{"compound": "alpha-phase Al₂O₃ with a clean exposed (0001) plane", "system": "ordered monolayer of the carboxylic acid C3H6O2 (R-COOH → RCOO* + H*, R = ethyl, H* on a surface anion), packing density 3.41 molecules/nm², 2 per supercell", "method": "rev-vdW-DF2", "remark": "a surface atom has sunk, which raises the work function, and another form may be as low", "mean number of bonds to the surface [per molecule]": 1, "mean bond length from the molecule's O to the surface's Al [Å]": 1.79}